Compound  Symmetry  Case  Functional  Remark  top zone-centre optical mode [cm-1]
Pd2In3  P-3m1  -1% uniaxial strain along [11-20]  r²SCAN  doubtful: the k-mesh, or the interpolation on it, may be too coarse; without LO-TO splitting  175
HgMg5S4Te2  R3  -  PET-MAD-S 1.6+D3(BJ) (machine-learned potential)  without LO-TO splitting  361
Sn<sub>2</sub>CdPbSe<sub>4</sub>  P2/m  -  PET-MAD-S 1.6 (machine-learned potential)  without LO-TO splitting  148
CuNa<sub>4</sub>KO<sub>2</sub>Se  P4/mmm  -  r²SCAN+D3(BJ)  without LO-TO splitting  671
Mg3N2  P63/mmc  -2.25% biaxial strain in the (0001) plane  PBEsol  without LO-TO splitting  694
AuCs<sub>2</sub>Br  P4/mmm  -  BEEF-vdW  without LO-TO splitting  68
SnTi<sub>3</sub>C  Pm-3m  -  PBEsol  without LO-TO splitting  639
Cu<sub>2</sub>Be<sub>2</sub>Ca<sub>3</sub>As<sub>4</sub>  P-3m1  -  r²SCAN  without LO-TO splitting  483
NiCu2  I4/mmm  -  r²SCAN  without LO-TO splitting  257
Ga<sub>2</sub>Co<sub>3</sub>Ge  Cmmm  -  PBEsol  without LO-TO splitting  266
Sc<sub>2</sub>Sr<sub>2</sub>O<sub>5</sub>  C2/m  -  MACE-MPA-0 (machine-learned potential)  without LO-TO splitting  573
Ba<sub>3</sub>SiO  Imma  -  MACE-MPA-0 (machine-learned potential)  without LO-TO splitting  273